AlRbSbH (R3m)
functional: r²SCAN
volume: 27.6 Å³ per atom

Rb3CsBr4F4 (Amm2)
functional: PET-MAD-S 1.6 (machine-learned potential)
formation energy: -2.05 eV per atom

PbCuHo (P63mc)
functional: HSE
net magnetic moment: 1.19 μB per atom

cotunnite HfO2, W_Hf, site fraction 1/8
functional: HSE
remark: doubtful: it includes the strain energy of another functional's geometry
substitution energy: 6.54 eV